## Ru(0001), with a full layer of H in fcc hollows, Ga atom (in a molecule with no bond to the surface; bonded to 3 C) of intact adsorbed GaEt3, coverage 0.99 per nm²
r2SCAN+rVV10 results
bond length Ga-C: 1.98 Å
height above the adsorbate-free surface's top heavy atom: 3.7 Å